First-principles data

The (110) facet of barium calcium fluoride Ba<sub>2</sub>CaF<sub>6</sub> in Immm, orthorhombic (F-terminated, with 2 F beneath) was studied in r2SCAN, where its E<sub>surf</sub> equals 0.32 J/m².
The (001) facet of ErPdSn intermetallic in Pnma, orthorhombic (Er-terminated, with PdSn beneath) was studied in r2SCAN, where its E<sub>surf</sub> equals 1.44 J/m².